Calculated properties

When UCoAs2 [P4/nmm] is calculated with r²SCAN, the CIELAB lightness L* is 75, the CIE 1976 a* coordinate is 4, the yellowness (b*) is -2 and the chroma (C*ab) is 5.
We ran r²SCAN on Hf2SeS2 [Immm] and found that its CIELAB lightness L* is 61, its CIE 1976 a* coordinate is 22, its yellowness (b*) is 5 and its chroma (C*ab) is 22.
We ran r2SCAN+rVV10 on La4As3F [Cmmm] and found that its CIELAB lightness L* is 60, its CIE 1976 a* coordinate is -4, its yellowness (b*) is -1 and its chroma (C*ab) is 4.
We ran r²SCAN on Ca2Ni4InSb3 [P-4m2] and found that its CIELAB lightness L* is 73, its CIE 1976 a* coordinate is 2, its yellowness (b*) is 17 and its chroma (C*ab) is 17.
When MgIr [Pm-3m] is calculated with r²SCAN, the CIELAB lightness L* is 78, the CIE 1976 a* coordinate is 11, the yellowness (b*) is 3 and the chroma (C*ab) is 12.
We ran r²SCAN on ScNi3CuB [P6/mmm] and found that its CIELAB lightness L* is 81, its CIE 1976 a* coordinate is 3, its yellowness (b*) is 8 and its chroma (C*ab) is 9.
We ran r2SCAN+rVV10 on Ba2IrSbN [P4/mmm] and found that its CIELAB lightness L* is 71, its CIE 1976 a* coordinate is 6, its yellowness (b*) is 5 and its chroma (C*ab) is 8.
We ran r²SCAN on Pt5CdAs [P4/mmm] and found that its CIELAB lightness L* is 85, its CIE 1976 a* coordinate is -2, its yellowness (b*) is 4 and its chroma (C*ab) is 4.
We ran r²SCAN on Ba2AgAu2 [P4/mbm] and found that its CIELAB lightness L* is 78, its CIE 1976 a* coordinate is -2, its yellowness (b*) is 15 and its chroma (C*ab) is 15.
We ran r2SCAN+rVV10 on La3CoBi [I4/mcm] and found that its CIELAB lightness L* is 72, its CIE 1976 a* coordinate is -2, its yellowness (b*) is -2 and its chroma (C*ab) is 3.
When La2Rh3AuGe4 [P-4m2] is calculated with r²SCAN, the CIELAB lightness L* is 72, the CIE 1976 a* coordinate is 5, the yellowness (b*) is 2 and the chroma (C*ab) is 5.
We ran r²SCAN on HfZr2NbO [P4/mmm] and found that its CIELAB lightness L* is 81, its CIE 1976 a* coordinate is 0.00, its yellowness (b*) is 5 and its chroma (C*ab) is 5.
When Ba3Zn4 [Cmcm] is calculated with r²SCAN, the CIELAB lightness L* is 81, the CIE 1976 a* coordinate is 1, the yellowness (b*) is 10 and the chroma (C*ab) is 10.
When BaYGa2 [P4/mmm] is calculated with r²SCAN, the CIELAB lightness L* is 81, the CIE 1976 a* coordinate is -1, the yellowness (b*) is 5 and the chroma (C*ab) is 5.
When Zr2Ni3Sn2 [R3m] is calculated with r²SCAN, the CIELAB lightness L* is 74, the CIE 1976 a* coordinate is -1, the yellowness (b*) is 2 and the chroma (C*ab) is 2.
We ran r²SCAN on Mo2GeC [P6_3/mmc] and found that its CIELAB lightness L* is 81, its CIE 1976 a* coordinate is 2, its yellowness (b*) is 10 and its chroma (C*ab) is 10.
When La7Ru2Ag2 [Cmmm] is calculated with r²SCAN, the CIELAB lightness L* is 77, the CIE 1976 a* coordinate is -1, the yellowness (b*) is 3 and the chroma (C*ab) is 3.
When La2CuCdAs2O2 [P-4m2] is calculated with r²SCAN, the CIELAB lightness L* is 56, the CIE 1976 a* coordinate is -1, the yellowness (b*) is -11 and the chroma (C*ab) is 11.
When CaPd6Al12 [R-3m] is calculated with r²SCAN, the CIELAB lightness L* is 82, the CIE 1976 a* coordinate is -2, the yellowness (b*) is 0.00 and the chroma (C*ab) is 2.
We ran r²SCAN on NbMnRuSn [F-43m] and found that its CIELAB lightness L* is 76, its CIE 1976 a* coordinate is 1, its yellowness (b*) is -2 and its chroma (C*ab) is 2.
We ran r²SCAN on La4NiIn [C2/c] and found that its CIELAB lightness L* is 82, its CIE 1976 a* coordinate is 0.00, its yellowness (b*) is 3 and its chroma (C*ab) is 3.
We ran r²SCAN on YbNiAl [P-62m] and found that its CIELAB lightness L* is 80, its CIE 1976 a* coordinate is 0.00, its yellowness (b*) is 2 and its chroma (C*ab) is 2.
We ran r²SCAN on HoCo2Si2 [I4/mmm] and found that its CIELAB lightness L* is 72, its CIE 1976 a* coordinate is 6, its yellowness (b*) is 3 and its chroma (C*ab) is 6.
We ran r²SCAN on NbNiIrGa [I-4m2] and found that its CIELAB lightness L* is 79, its CIE 1976 a* coordinate is 3, its yellowness (b*) is 3 and its chroma (C*ab) is 4.
When ScTi5Ru6 [Immm] is calculated with r²SCAN, the CIELAB lightness L* is 81, the CIE 1976 a* coordinate is 0.00, the yellowness (b*) is -1 and the chroma (C*ab) is 1.
We ran r²SCAN on Ba4NiGa3 [Pmm2] and found that its CIELAB lightness L* is 74, its CIE 1976 a* coordinate is -2, its yellowness (b*) is -1 and its chroma (C*ab) is 2.
When Zr4InGe7 [I-4m2] is calculated with r²SCAN, the CIELAB lightness L* is 80, the CIE 1976 a* coordinate is -1, the yellowness (b*) is 0.00 and the chroma (C*ab) is 1.
When LaNi2Al2 [Fddd] is calculated with r²SCAN, the CIELAB lightness L* is 75, the CIE 1976 a* coordinate is 3, the yellowness (b*) is 1 and the chroma (C*ab) is 3.
We ran r²SCAN on LaCu10Ag [Pmmm] and found that its CIELAB lightness L* is 81, its CIE 1976 a* coordinate is 3, its yellowness (b*) is 6 and its chroma (C*ab) is 7.
When K2ZrSnTe4 [P2/m] is calculated with r2SCAN+rVV10, the CIELAB lightness L* is 60, the CIE 1976 a* coordinate is 1, the yellowness (b*) is 2 and the chroma (C*ab) is 2.
When Sr6Pd5 [Immm] is calculated with r²SCAN, the CIELAB lightness L* is 80, the CIE 1976 a* coordinate is 0.00, the yellowness (b*) is 9 and the chroma (C*ab) is 9.
We ran r²SCAN on Y6PtAg5 [Cmmm] and found that its CIELAB lightness L* is 71, its CIE 1976 a* coordinate is 4, its yellowness (b*) is 11 and its chroma (C*ab) is 12.